When a scandium-for-selenium substitution (Sc(Se)) in β-InSe (1 of 16 replaced) is calculated with rVV10 (remark: doubtful), the net spin moment of the cell is 0.111 μB and the largest spin moment on one atom is 0.053 μB.